{"formula": "amorphous HfO2 with 6.7 OH per nm², then modified (added HCl: 5.0 per nm²)", "case": "recoil ejection of HfCl3 from the surface, kick along the outward normal to the group HfCl3 as a whole with ligands that it shared with its neighbours, which has 4 Hf-O and 1 Cl-Hf bonds to the surface and whose Hf lies 1.85 Å below the highest atom, 1.19 nm² cell at 0 K", "xc": "r2SCAN meta-GGA", "remark": "a learned potential made the glass", "pre-kick mean Hf-O bond length to the surface [Å]": 2.13, "length of the Cl-Hf bond anchoring it to the surface prior to recoil [Å]": 2.66, "mean Hf-Cl bond length within the group before the kick [Å]": 2.57, "total QTAIM charge of the group prior to recoil [e]": 0.48, "net Bader charge of the kicked hafnium atom prior to recoil [e]": 2.56, "average Bader charge on the bonded Hf neighbours prior to recoil [e]": 2.59}
{"formula": "SiH₃SiHSiH₃ on Co/Si-terminated CoSi(100) with preadsorbed acac (2.6 nm⁻²)", "case": "1.56 nm² cell, acac: acetylacetonate", "xc": "rev-vdW-DF2", "remark": "this method missed its lab check on clean surfaces", "energy of formation from SiH₄(g) and H₂(g) [eV]": -1.29}
{"formula": "(001)-oriented anatase-phase TiO₂ with HF adsorbed on its previously bare surface at an areal density of 0.8 nm⁻²", "case": "1.28 nm² cell", "xc": "r²SCAN+rVV10", "remark": "a rebuilt layer, which a real surface needn't reach; from a provisional projection; the starting surface has a lower form", "initial mean ICOHP of intact Ti–O backbonds, surface Ti later bonded to 1 added F [eV]": -4.56, "mean ICOHP per intact Ti–O back bond in the modified surface, surface Ti carrying 1 added F [eV]": -5.38}
{"formula": "gaseous AuMe", "case": "name: methylgold", "xc": "G0W0@ωB97X-D3(BJ)//ωB97X-D3(BJ)", "remark": "not checked against measurements", "binding energy of occupied level 1 counted down from the HOMO, degenerate levels counted once [eV]": 9.2, "binding energy of occupied level 2 counted down from the HOMO, degenerate levels counted once [eV]": 10.8, "binding energy of occupied level 3 counted down from the HOMO, degenerate levels counted once [eV]": 12.6, "binding energy of occupied level 4 counted down from the HOMO, degenerate levels counted once [eV]": 14.4, "binding energy of occupied level 5 counted down from the HOMO, degenerate levels counted once [eV]": 22.1}
{"formula": "AlN (aluminum nitride)", "case": "Ca-H pair (Ca_Al–Hᵢ), charge 0, Cs symmetry, local vibrational mode: the highest of 3, mainly a stretch of N-H", "xc": "PBEsol at r²SCAN's lattice", "ν_harm [1/cm]": 3189}
{"formula": "S diffusion along the coincidence interface of Cu(111) with two sheets of graphene", "case": "matched at 12:13 surface cells, rotated by 16.1°, graphene strained by -1.5% and -1.5%", "xc": "r²SCAN+rVV10", "remark": "the same calculation in r2SCAN missed its lab check; an idealized interface", "Arrhenius activation energy for diffusion along [1̄01], including any point-defect formation term [eV]": 0.99, "Arrhenius activation energy for diffusion along [12̄1], including any point-defect formation term [eV]": 0.99, "change in diffusion activation energy from bulk to boundary (direction of lowest activation energy) [eV]": -0.61, "ΔQ + E_seg for the direction of lowest activation energy, with ΔQ = Q_gb − Q_bulk [eV]": -2.12}
{"formula": "GaN (gallium nitride)", "case": "Ca-Cd pair (Ca_Ga–Cd_Ga), net spin 1 μB at charge -1 and 0 μB at charge -2, in a metastable form at charge -2", "xc": "HSE06 hybrid DFT", "remark": "the pair isn't bound at some charges; such energies were too low in their lab check", "vertical emission energy for radiative capture of an electron by the defect in charge state -1 [eV]": 1.31, "vertical photoionisation energy for electron release from charge state -2 [eV]": 2.37, "E_em for hole capture at q = -2 (vertical, if radiative) [eV]": 0.84, "Franck-Condon photoionization energy for hole release from charge -1 [eV]": 1.90}
{"formula": "GaAs (gallium arsenide)", "case": "Sn-vacancy pair (Sn_Ga–V_Ga), net spin 1 μB at charge -1 and 0 μB at charge -2", "xc": "HISS", "remark": "this method missed its lab check", "double acceptor level (-/2-) above E_v [eV]": 0.70, "double acceptor level (-/2-) below E_c [eV]": 1.02}
{"formula": "SiH4 adsorbed on Si-terminated MnP-type RhSi(011) (axes b < a < c) precovered with 4.4 PF3 per nm²", "case": "1.58 nm² cell", "xc": "optB88-vdW//rev-vdW-DF2", "remark": "the same calculation in rev-vdW-DF2 missed its lab check on clean surfaces; an adsorbed state may be short-lived; it may split as it lands; it binds differently on the clean surface", "change in adsorbate binding energy from the clean surface (positive = weakened, negative = strengthened) [eV]": 0.02}
{"formula": "Co2Si", "sg": "Pnma", "case": "randomly placed Si atoms on Co sites, 6.2 per 100 lattice sites, or 9% of the Co sites, begun with parallel moments", "xc": "DFT (PBEsol)", "remark": "any ferromagnetism of this host is weak, and may not be real", "electronic density of states at the Fermi energy, N(E_F) [states/(eV atom)]": 0.73}
{"formula": "amorphous In-Ga-Zn-O (In:Ga:Zn = 3:1:2)", "case": "nearest metal to an H on metal at interstitial H (charge -1)", "xc": "HSE06 on r²SCAN geometries", "remark": "such values missed their lab check, which had only other elements; a learned potential made the glass; some sites include a lasting rearrangement of the glass; most sites probably have a lower form", "absolute value of C_Q(¹¹⁵In), averaged over 10 In-occupied sites [MHz]": 344, "¹¹⁵In C_Q magnitude (min. of 10 In sites) [MHz]": 185, "max. absolute ¹¹⁵In QCC (C_Q, 10 In sites) [MHz]": 606, "standard deviation (1σ) of the magnitude of the ¹¹⁵In quadrupolar coupling constant C_Q over 10 In sites [MHz]": 137, "¹¹⁵In NQCC magnitude abs(C_Q), averaged over the 4 sites where it is bonded to 4 O and 1 H [MHz]": 340, "¹¹⁵In NQCC magnitude abs(C_Q), averaged over the 6 sites where it is bonded to 5 O and 1 H [MHz]": 347}
{"formula": "N₂H₄ adsorbate on Ru(0001) predosed with 1.3 cod per square nanometre", "case": "1.59 nm² cell, cod: 1,5-cyclooctadiene", "xc": "rev-vdW-DF2", "shortest N–Ru bond length between adsorbate and surface [Å]": 2.20, "N–H bond distance in the adsorbate [Å]": 1.03, "internal N-N bond length of the adsorbate [Å]": 1.47}